DFT results

LaRhPoO6 (P312) by r²SCAN -> V/N 14.5 Å3/atom
Ni6TiZr (Cmmm, no. 65) by PET-OMat-S (machine-learned potential) -> shear sound speed (polycrystalline) 3.007 km s⁻¹, Debye temperature from elastic wave velocities 432.3 K
AgGaO8Se2 (C2/m, no. 12), -3% (001) biaxial strain, out-of-plane dimension fixed by GGA-PBEsol (remark: doubtful) -> εs 10.4
IrO4Ru (Cmmm, no. 65), 1:1 superlattice by r²SCAN -> average DOS within approximately ±0.4 eV of the Fermi level 0.455 states/eV per atom, free-carrier plasma energy averaged over all directions 3.465 eV, ρ × λ (directional average) 13.93 10⁻¹⁶ Ω m²
CsYHgBr6 (P312), at 3 GPa by r²SCAN (remark: without LO-TO splitting) -> highest phonon wavenumber at q = 0 (without LO–TO splitting) 214 1/cm
AgCuHf4 (P4/mmm, no. 123) by LAK -> V/N 20.4 Å3/atom
MgN4Sc2Sn (I-42m, no. 121) by GGA-PBEsol -> incompressibility 135 GPa
Ag2SiS3 (Cc), at 4 GPa by GGA-PBEsol -> computed energy band gap 1.45 eV
CaO6PbSrZr (R3, no. 146) by MS-PBEl -> conduction-band effective mass 0.57 m0
GeMg4Mn4Si3 (I4mm, no. 107) by rev-vdW-DF2 (remark: not the ground state) -> average DOS within approximately ±0.4 eV of the Fermi level 0.578 states/eV per atom, spin polarization near the Fermi level -12.42 %, highest spin magnetic moment among all atomic sites 1.968 μB
InMgPdRu (F-43m, no. 216) by MS2 (remark: doubtful: it includes the strain energy of another functional's geometry) -> formation energy from the elements -0.33 eV per atom
Pb4SSeTe2 (R3m, no. 160) by AM05 -> directionally averaged hole effective mass (harmonic mean) 0.818 m0
potassium hexafluorotantalate (KTaF6) (Fm-3m, no. 225) by DFT-LDA (remark: doubtful: it includes the strain energy of another functional's geometry) -> formation energy from the elements -3.39 eV per atom
CdSiN2 (I-42d), at 4 GPa by r2SCAN+D4 -> V/N 11.5 Å3/atom
Hf2TiV (F-43m, no. 216) by DFT-LDA (remark: doubtful) -> free-carrier plasma energy averaged over all directions 5.317 eV, ρ × λ (directional average) 5.875 10⁻¹⁶ Ω m²
GaRhSr (P4/nmm, no. 129), (001) in-plane biaxial strain of +0.75% by GGA-PBEsol -> average DOS within approximately ±0.2 eV of the Fermi level 0.294 states/eV per atom, strain energy 1.002 meV per atom, mean biaxial stress (tension positive) 0.940 GPa